{"compound": "CrF5Sc", "space_group": "P2_1/c", "method": "r2SCAN+U", "mh* (3° from c) [m0]": 12, "effective hole mass parallel to b [m0]": 38}